According to the study of a defect (r²SCAN, against HSE06's band edges), interstitial Co in Sc2Se2S [C2/m] has a ΔH$_f$ of the defect at E$_F$ = E$_{VBM}$ + E$_g$/2 in its most favorable growth limit of 0.27 eV and a midgap interstitial formation energy E$_{form}$ relative to the elemental phase of 0.27 eV.
According to the study of a defect (r²SCAN, against HSE06's band edges), S-site Si in Tm$_2$S$_3$ (thulium(III) sulfide) [P2$_1$/m] has a ΔH$_f$ of the defect at E$_F$ = E$_{VBM}$ + E$_g$/2 in its most favorable growth limit of 1.96 eV.
According to the study of adsorption in HSE06+D4 (starting from r²SCAN's structures), a (010) slab of Rh$_6$In$_5$Ga [Cmmm] has a H* adsorption energy ΔE$_{ads}$ (hybrid DFT, HSE06+D4) of -0.51 eV, a ΔE$_{ads}$(CO) at the HSE06-D4 level of -1.969 eV and a difference in adsorption energies (H minus CO) at the HSE06-D4 level of 1.46 eV.
At the the study of doping limits (r²SCAN+rVV10, against HSE06's band edges) level, CuHg$_2$AlTe$_4$ [I-4] shows a depth of the n-type pinning level below the bottom of the conduction band of 0.35 eV, an E$_F$ − E$_V$ at the p-type doping limit of 0.04 eV and a larger of the doping-limit offsets E$_C$ − E$_{lim}$(n) and E$_{lim}$(p) − E$_V$ of 0.35 eV.